Simulation summary

compound & symmetry & system & functional & remark & result \\
\hline
gaseous SiH2(thf) & - & name: dihydrido(tetrahydrofuran)silicon & CCSD(T)//ωB97X-D3(BJ) & not checked against measurements & VIE 7.40 eV; adiabatic ionization potential 6.59 eV; AEA to a weakly bound anionic complex of fragments 0.44 eV; vertical detachment energy of the anion (weakly bound fragments) 1.32 eV \\
bare Ru(0001) & - & C atom (bonded to N and 2 C) of intact adsorbed aniline, coverage 0.99 per nm² & r2SCAN on r2SCAN+rVV10 geometries & - & C Bader charge (ground state) 0.21 e; net Bader charge of the core-ionized carbon atom, core-hole charge included -0.82 e; screening electrons gained by the adsorbate with the core hole (Bader count, which overstates charge transfer) 0.90 \\
the reaction BF* → B* + F* on Ir(111) & - & - & harmonic transition-state theory on optB88-vdW//rev-vdW-DF2 & the same calculation in rev-vdW-DF2 missed its lab check on barriers & log10(k1/s⁻¹), forward step, T = 200 °C -15.5; log10(k1/s⁻¹), forward step, T = 300 °C -10.5; log10(k1/s⁻¹), forward step, T = 400 °C -7.1; log10 of the reverse rate coefficient in s⁻¹ per surface site at 300 °C, for unit coverages of the reacting species 8.2 \\
Cl⁺ fragment ion production via e⁻ + YCl₂I → YClI + Cl⁺ + 2e⁻ in the gas phase & - & - & r2SCAN-D4//ωB97X-D3(BJ) & not checked against measurements & reaction threshold energy from thermochemistry at 0 K 18.38 eV \\
gas-phase dissociative ionization e⁻ + LaCl3(SMe2) → LaCl2(SMe2) + Cl⁺ + 2 e⁻ & - & - & r2SCAN-D4//ωB97X-D3(BJ) & not checked against measurements & reaction threshold energy from thermochemistry at 0 K 18.54 eV \\
single magnesium solute atom on a substitutional site 2.2 Å below the (111) surface of rhodium & - & - & r2SCAN+rVV10 on rescaled rev-vdW-DF2 geometries & the same calculation in rev-vdW-DF2 missed its lab check on pure metals; the slab may have a lower magnetic state & substitutional energy of Mg at the Rh site (μ_Mg and μ_Rh from the pure solids) -1.02 eV; ΔE_seg (this site minus the equivalent site at 4.3 Å depth) -0.47 eV \\
S at the Σ7 (321)[-111] symmetric tilt grain boundary in bcc Mo & - & substituting on the most compressed Mo site, one solute atom per 0.93 nm² & r²SCAN & this method missed its lab check & solute segregation energy, referenced to a substitutional site in bulk Mo (negative values favour segregation) -2.02 eV \\
amorphous SiO2 with 4.1 OH per nm² & - & reaction O-[C4H12NSi]* + MoF6 → O-MoF5* + [C4H12NSi]F at a full inhibitor layer of bis(dimethylamino)dimethylsilane (bound by SiMe2(NMe2)2 + H* → SiC4H12N* + C2H7N; 2.1 per nm²), 1.45 nm² cell & optB88-vdW//r2SCAN+rVV10 & not checked against measurements; its electronic state is in doubt; one patch of a glass that a learned potential made; the slab has a lower form & overall reaction energy, separated reactants to separated products 0.16 eV \\
β-Si₃N₄ & - & S at the N position, on the N site with 3 Si neighbours at a mean 1.74 Å, net spin 1 μB at charge -2 and 0 μB at charge -3, in a metastable form at charge -3 & DD-r2SCAN & it has rearranged away from the named sites; one charge is never the lowest (negative U); such barriers missed their lab check, and real ones can be far lower & classical e⁻ capture barrier (CCD curve crossing, q_initial = -2) 0.17 eV; Marcus electron-capture barrier, q = -2 0.09 eV \\
(Zn, Ti)-codoped w-GaN with Zn on 16.7% and Ti on 16.7% of cation sites & - & (0001) film at +2% biaxial strain, one quasi-random Ga32Zn8Ti8N48 cell, single domain & r2SCAN+rVV10 & - & frozen-ion piezoelectric constant e33 -0.93 C/m²; e33^int 2.34 C/m²; frozen-ion elastic constant C33 389 GPa \\
(0001)-oriented α-Al₂O₃ with its surface hydroxylated to 15.3 bridging OH per nm² & - & C atom (in C7H9Ru; bonded to 2 H and 2 C) of the adsorbed product of the step O-H* + Ru(EtCp)2 → O-Ru(EtCp)* + EtCpH, coverage 0.73 per nm² & r2SCAN ΔSCF on r2SCAN+rVV10 geometries & not checked against measurements; the product may have lower forms & core-level C 1s binding-energy shift (relative to C bonded to 2 H and 2 C in gaseous Ru(EtCp)2) -1.01 eV; initial-state part of the C 1s shift (relative to C bonded to 2 H and 2 C in gaseous Ru(EtCp)2) -0.32 eV; final-state (screening) part of the C 1s shift (relative to C bonded to 2 H and 2 C in gaseous Ru(EtCp)2) -0.69 eV \\
hydrogenated amorphous silicon carbonitride (SiCN:H) with 39% H (modelled as Si36N22C28H54) & - & reaction Si-CH3 + HBr → Si-Br + CH4 of one molecule with one Si-CH3 bond, at one 1.88 Å bond picked for a low transition state, with the attacked Si bonded to 1 N and 3 C, and the leaving C to 3 H and 1 Si at angles of 106°, 112° and 116° to the bond & PBE0-D3(BJ) on r2SCAN+rVV10 geometries & not checked against measurements; the glass is a bond-switching model & ΔE(free molecule + empty glass → pre-reaction complex) -0.02 eV \\
Hf in place of one Co atom 3.8 Å below the Si-terminated CoSi2(111) surface & - & Hf relaxes off the site & RPBE on rescaled rev-vdW-DF2 geometries & the same calculation in rev-vdW-DF2 missed its lab check on pure metals; the thin clean slab is slightly more stable with its upper planes slid; a host atom moved far off its site & E_sub (Hf from Hf(s), Co to FM Co(s)) 1.86 eV \\
cleavage of SiH₃SiHSiH₃* into SiH₃SiH* and SiH₃* on IrSi(011) terminated by Si (axis convention b < a < c) & - & - & harmonic transition-state theory on r2SCAN+rVV10//rev-vdW-DF2 & the same calculation in rev-vdW-DF2 missed its lab check on barriers & log10 of the reverse rate coefficient in s⁻¹ per surface site at 300 °C, for unit coverages of the reacting species 1.9 \\
Al(CH₃)₃ on Al/Co-terminated CoAl(110) with 14.3 preadsorbed Al atoms/nm² & - & 0.91 nm² cell & rev-vdW-DF2 & an adsorbed state may be short-lived; it may split as it lands & ΔWF on adsorption -0.45 eV; highest unscaled harmonic adsorbate frequency ω_max 3015 1/cm \\
MgO & Fm-3m & As on Mg's site & DD-RSH-CAM & - & distance between As and its nearest neighbor O in the -1 charge state 2.06 angstrom; arsenic displacement from the lattice site in the -1 charge state 0.66 angstrom; distance between As and its nearest neighbor O in the -2 charge state 2.00 angstrom; arsenic displacement from the lattice site in the -2 charge state 0.80 angstrom; distance between As and its nearest neighbor O in the -3 charge state 1.88 angstrom; arsenic displacement from the lattice site in the -3 charge state 1.11 angstrom \\